According to HSE06 hybrid DFT, ordered MoAs0.25P1.75 in No. 156 (remark: doubtful: it includes the strain energy of another functional's geometry) has a ΔE_mix vs. P-6m2 MoAs2 and P-6m2 MoP2 of 8.505 meV per atom.